Simulation summary

SnO2-MgO-Ga2O3-In2O3 glass (23.7 mol% MgO, 9 mol% Ga2O3 and 4 mol% In2O3, balance SnO2) | r2SCAN with HSE06's shift (remark: a learned potential made the glass) | n at 633 nm: 1.994
ZnO-SnO2-Ga2O3 glass (38.3 mol% SnO2 and 9.3 mol% Ga2O3, balance ZnO) | r2SCAN with HSE06's shift (remark: a learned potential made the glass) | n at 633 nm: 2.024
In2O3-ZnO-GeO2 glass (38.9 mol% In2O3 and 13.9 mol% GeO2, balance ZnO) | r2SCAN with HSE06's shift (remark: a learned potential made the glass) | n at 633 nm: 2.103
amorphous Zn44In30Ga26 oxide | r2SCAN with HSE06's shift (remark: a learned potential made the glass) | n at 633 nm: 2.054
amorphous Zn78Sn14Ga8 oxide | r2SCAN with HSE06's shift (remark: a learned potential made the glass) | n at 633 nm: 2.076
ZnO-MgO-In2O3-Ga2O3 glass (33.7 mol% MgO, 6.7 mol% In2O3 and 5.6 mol% Ga2O3, balance ZnO) | r2SCAN with HSE06's shift (remark: a learned potential made the glass) | n at 633 nm: 1.946
Si0.52N0.48 glass (mass density 2.501 g cm⁻³) | r2SCAN with HSE06's shift (remark: a learned potential made the glass; this method failed a lab check: refractive index) | n at 633 nm: 2.446
SnO2-Al2O3-Ga2O3 glass (19.9 mol% Al2O3 and 12.6 mol% Ga2O3, balance SnO2) | r2SCAN with HSE06's shift (remark: a learned potential made the glass) | n at 633 nm: 1.944
Ga2O3-MgO-SnO2 glass (28.1 mol% MgO and 15.6 mol% SnO2, balance Ga2O3) | r2SCAN with HSE06's shift (remark: a learned potential made the glass) | n at 633 nm: 1.881
SnO2-ZnO-Ga2O3 glass (41.4 mol% ZnO and 14.9 mol% Ga2O3, balance SnO2) | r2SCAN with HSE06's shift (remark: a learned potential made the glass) | n at 633 nm: 2.021
SiO2-La2O3-Y2O3-Al2O3 glass (14.2 mol% La2O3, 12.2 mol% Y2O3 and 8.8 mol% Al2O3, balance SiO2) | r2SCAN with HSE06's shift (remark: a learned potential made the glass) | n at 633 nm: 1.740
In0.5Zn0.28Sn0.22O1.47 glass | r2SCAN with HSE06's shift (remark: a learned potential made the glass) | n at 633 nm: 2.122
amorphous 41.9In₂O₃·29.1Ga₂O₃·29.1SnO₂ | r2SCAN with HSE06's shift (remark: a learned potential made the glass) | n at 633 nm: 2.049
Si0.62B0.08N0.3 glass (mass density 2.474 g cm⁻³) | r2SCAN with HSE06's shift (remark: a learned potential made the glass; this method failed a lab check: refractive index) | n at 633 nm: 3.598
Si0.74H0.26 glass (mass density 1.941 g cm⁻³) | r2SCAN with HSE06's shift (remark: a learned potential made the glass; this method failed a lab check: refractive index) | n at 633 nm: 3.524
amorphous Sn80Ge14Zn6 oxide | r2SCAN with HSE06's shift (remark: a learned potential made the glass) | n at 633 nm: 2.027
amorphous Ga53Zn47 oxide | r2SCAN with HSE06's shift (remark: a learned potential made the glass) | n at 633 nm: 1.933
In2O3-Ga2O3-Al2O3 glass (21 mol% Ga2O3 and 10 mol% Al2O3, balance In2O3) | r2SCAN with HSE06's shift (remark: a learned potential made the glass) | n at 633 nm: 2.042
Si0.57N0.37H0.06 glass (mass density 2.609 g cm⁻³) | r2SCAN with HSE06's shift (remark: a learned potential made the glass; this method failed a lab check: refractive index) | n at 633 nm: 2.977
B2O3/TiO2-doped SiO2 glass (8.7 mol% B2O3 and 5.4 mol% TiO2) | r2SCAN with HSE06's shift (remark: a learned potential made the glass) | n at 633 nm: 1.508
amorphous Zn62Si18Sn12In8 oxide | r2SCAN with HSE06's shift (remark: a learned potential made the glass) | n at 633 nm: 1.917
Zn0.56In0.39Ga0.05O1.22 glass | r2SCAN with HSE06's shift (remark: a learned potential made the glass) | n at 633 nm: 2.144
SiO2-ZnO glass (39 mol% ZnO, balance SiO2) | r2SCAN with HSE06's shift (remark: a learned potential made the glass) | n at 633 nm: 1.599
La2O3-doped SiO2 glass (13 mol% La2O3) | r2SCAN with HSE06's shift (remark: a learned potential made the glass) | n at 633 nm: 1.627